DFT results

## Hf2Zr2C3N in R-3m, biaxially strained by -2.4% in the (0001) plane
DFT-PBEsol results
strain normal to the (0001) plane: 1.381 %